First-principles data

a three-coordinated Si dangling-bond site (all three neighbours O) near the interface of SiO₂ on a Si(001) substrate, interface model 4 (3.8 Å into the amorphous SiO2 from interface 1, total charge +1, reaction: Si-H + H on an anion → bare Si + H2) was studied in HISS (remark: one path at one site in one model; the bonds that change differ from those named; the reactants have a lower arrangement; the same calculation in HSE06 missed its lab check), where its forward reaction barrier equals 0.60 eV and its ΔE = E_final − E_initial equals -0.29 eV.